Computed values

S<sub>3</sub>Se [No. 229] by PBEsol (remark: doubtful: the cell and its end members may not have kept one structure) => alloy formation energy referenced to the Pm-3m phases of selenium and sulfur 7.119 meV/atom
SSe<sub>3</sub> [No. 229] by PET-OMat-S (machine-learned potential) (remark: doubtful: the cell and its end members may not have kept one structure) => alloy formation energy referenced to the Pm-3m phases of selenium and sulfur 16.02 meV/atom